DFT results

PBEsol run on PbCuS₂ in P4/mmm, #123, in the unit cell of PbCuSe₂ finished: density of states within about 0.2 eV of the Fermi level = 0.672 states/eV per atom, mean Fermi velocity = 4.446 10⁵ m/s
PBE run on HfTi4N5 in Immm, at 4 GPa finished: density of states within about 0.2 eV of the Fermi level = 0.408 states/eV per atom
PBEsol run on WTi2 in I4/mmm, +0.75% biaxial strain in the (001) plane finished: density of states within about 0.2 eV of the Fermi level = 1.730 states/eV per atom, mean Fermi velocity = 2.653 10⁵ m/s, energy relative to the unstrained cell = 0.952 meV/atom, mean in-plane stress, positive in tension = 1.461 GPa
r2SCAN run on Th₃B₂C₃ in P2/m, #10, uniaxial strain ε = +1% along [001] finished: density of states within about 0.2 eV of the Fermi level = 0.310 states/eV per atom, energy relative to the unstrained cell = 1.667 meV/atom, uniaxial stress, positive in tension = 3.249 GPa
MS2 run on CdPbSi in P6₃/mmc, #194 (remark: doubtful) finished: density of states within about 0.2 eV of the Fermi level = 0.464 states/eV per atom
PBEsol run on RuCo₆Ni in Pm, #6, uniaxial strain ε = -0.75% along [001] finished: density of states within about 0.2 eV of the Fermi level = 1.368 states/eV per atom, spin polarisation near the Fermi level = -35.39 %, largest spin moment on one atom = 1.653 μB, energy relative to the unstrained cell = 0.808 meV/atom, uniaxial stress, positive in tension = -2.836 GPa
PBEsol run on Ti2SSe3, sheet finished: density of states within about 0.2 eV of the Fermi level = 0.244 states/eV per atom
revPBE run on RuO2 in P42/mnm finished: density of states within about 0.2 eV of the Fermi level = 0.606 states/eV per atom